With PBEsol+SOC, we obtain for AlNiPtCo in R3m, #160 a theoretical bandgap energy of 0.00 eV.

With BEEF-vdW, we obtain for the (010) face of Cd$_{3}$Mg$_{2}$Se$_{2}$Te$_{3}$ in Cm, #8 (d$_{slab}$ = 4.5 Å) a valence band maximum below the vacuum level of 5.95 eV.

Calculations on the Va$_{In}^{0}$ defect in InAg$_{2}$BaSe$_{4}$ in I-42m, #121 (32-atom supercell) with HSE12s yield a DOS within ~0.4 eV of E$_{F}$ of 0.318 states/eV per atom.

Calculations on the (11-20) face of PbCs$_{2}$F$_{6}$ in P-3m1, #164 (d$_{slab}$ = 12.8 Å) with DFT-HSE06 yield a theoretical bandgap energy of 5.61 eV.

With SOGGA, we obtain for the Bi$_{Sb}$ defect in SnNiSb in R-3m, #166 (sublattice concentration 1/8) a substitution energy of 0.25 eV.

With rVV10, we obtain for AuBe5-type Ni$_{5}$U a mean atomic volume of 13.2 A^3/atom.

Calculations on the (11-20) face of Sc$_{2}$TeSe in P-6m2, #187 (d$_{slab}$ = 5.8 Å) with HISS (remark: doubtful: it includes the strain energy of another functional's geometry) yield a γ$_{surf}$ of 0.81 J/m^2.

Calculations on the Rh$_{Mg}$ defect in orthorhombic MgSiN$_{2}$ (sublattice concentration 1/8) with DFT-r2SCAN yield a substitution energy of 5.02 eV.

With DFT-PBEsol, we obtain for the Va$_{Sc}^{0}$ defect (next to 4 Hf and 8 Zr) in TiZr$_{4}$HfSc$_{2}$ in P4/mmm, #123 (supercell size: 32 atoms, reference: pure elements) an E$_{f}$ of 2.22 eV.

Calculations on the Va$_{O}^{0}$ defect (site 3 of 5) in V$_{2}$O$_{5}$ in Cc, #9 (28-atom supercell) with LC-ωPBE (remark: doubtful) yield a theoretical maximum gap around the Fermi energy of 7.293 eV. When undoped V2O5 (Pmmn) is measured, the band gap is 2.23 eV.

Calculations on the Bi$_{Sn}$ defect (6-fold site) in Sn$_{6}$V$_{6}$Y in P6/mmm, #191 (sublattice concentration 1/18) with r2SCAN+SOC yield a substitution energy of 0.86 eV.

With r2SCAN+rVV10, we obtain for Ge$_{2}$SnCl$_{7}$F in Cm, #8 a formation energy per atom of -1.18 eV/atom.

Calculations on GeP in R-3m with optB86b-vdW (remark: doubtful: it includes the strain energy of another functional's geometry) yield a formation energy per atom of 0.03 eV/atom. In experiments on GeP (C2/m), the formation enthalpy is -21 kJ/mol (298.15 K).

With DFT-r2SCAN, we obtain for Al$_{2}$Sc$_{6}$PO$_{11}$ in P1, #1 (middle pair) a pair interaction energy E$_{int}$ (negative values indicate attraction) of -3.253 eV.

Calculations on the Y$_{La}$ defect in monoclinic TaLaO$_{4}$ in P2$_{1}$/c, #14 (with 25% yttrium) with DFT-HSE06 yield a theoretical maximum gap around the Fermi energy of 5.090 eV and a theoretical energy gap between occupied and unoccupied states of 5.090 eV.

With vdW-DF2, we obtain for Ir substituting for Co in Y2Ru3CoSi4 in P-4m2 (1 in 4) a DOS within ~0.4 eV of E$_{F}$ of 0.477 states/eV per atom.

With DFT-r2SCAN, we obtain for the (100) surface of RuNbO4 in P-421m (4.8 Å film) a WF of 5.92 eV.

With MEAM (force field), we obtain for the (101) face of AgZr$_{4}$ in I4/mmm, #139 (d$_{slab}$ = 9.4 Å) a γ$_{surf}$ of 2.19 J/m^2.

With SOGGA, we obtain for the Cu$_{Mn}$ defect (next to 3 Br and 3 Cl) in Mn$_{2}$Cl$_{2}$BrI in Cm, #8 (sublattice concentration 1/8) (remark: doubtful: the moment doesn't fit the electron count, so bands are partly filled on this k-mesh) a theoretical maximum gap around the Fermi energy of 1.005 eV and a theoretical energy gap between occupied and unoccupied states of 0.000 eV.

Calculations on the Va$_{Se}^{0}$ defect (site 2 of 2) in Cd$_{2}$SSe in Pmm2, #25 (24-atom supercell) with M06-SX yield a theoretical maximum gap around the Fermi energy of 1.531 eV and a theoretical energy gap between occupied and unoccupied states of 1.531 eV.

Calculations on the (110) surface of LaYInGa in P4mm (13.0 Å film) with optPBE-vdW yield a DOS within ~0.2 eV of E$_{F}$ of 0.809 states/eV per atom.

With DFT-r2SCAN, we obtain for the Va$_{Se}^{0}$ defect (next to 6 Sn) in Sn$_{2}$SrSe$_{3}$ in P-3m1, #164 (24-atom supercell) a theoretical maximum gap around the Fermi energy of 0.860 eV and a theoretical energy gap between occupied and unoccupied states of 0.860 eV.

Calculations on the (100) face of GaInBSb$_{3}$ in Imm2, #44 (d$_{slab}$ = 8.3 Å) with r2SCAN+SOC yield a DOS within ~0.2 eV of E$_{F}$ of 0.129 states/eV per atom.

With DFT-PBEsol, we obtain for the (10-10) face of InPt$_{2}$Ba in P6$_{3}$/mmc, #194 (d$_{slab}$ = 12.0 Å) a WF of 3.64 eV.

With HISS+SOC, we obtain for the (100) face of HgNaCsTe$_{2}$ in I-4m2, #119 (d$_{slab}$ = 4.8 Å) an electron affinity χ of 2.58 eV.

With PET-OMat-S (machine-learned potential), we obtain for the Nb$_{In}$ defect in GaInS$_{3}$ in P6$_{1}$, #169 (sublattice concentration 1/6) a substitution energy of 0.24 eV.

Calculations on the (001) face of CuUO$_{4}$ in P2$_{1}$/c, #14 (d$_{slab}$ = 11.4 Å) with DFT-r2SCAN yield a WF of 4.89 eV.

With HISS, we obtain for the (100) face of In$_{4}$PAs$_{3}$ in Pmn2$_{1}$, #31 (d$_{slab}$ = 6.4 Å) a valence band maximum below the vacuum level of 5.60 eV.

With TASK, we obtain for Ni$_{2}$PtRh in I-4m2, #119 a DOS within ~0.2 eV of E$_{F}$ of 0.953 states/eV per atom, an average electron speed at the Fermi level of 3.251 10⁵ m/s, a degree of spin polarisation around E$_{F}$ of -69.63 % and a highest spin moment of any atom of 0.970 Bohr magnetons.

With SOGGA, we obtain for the Sb$_{Ni}^{0}$ defect in NiSbAs in Pmn2$_{1}$, #31 (24-atom supercell) a DOS within ~0.4 eV of E$_{F}$ of 0.412 states/eV per atom.

With DFT-HSE06, we obtain for NbTaYLaO$_{8}$ in C2, #5 a mean atomic volume of 13.0 A^3/atom.

With DFT-HSE06, we obtain for the In$_{Hg}$ defect in SnHgAg$_{2}$SSe$_{3}$ in Cm, #8 (sublattice concentration 1/4) a theoretical maximum gap around the Fermi energy of 0.335 eV and a theoretical energy gap between occupied and unoccupied states of 0.000 eV.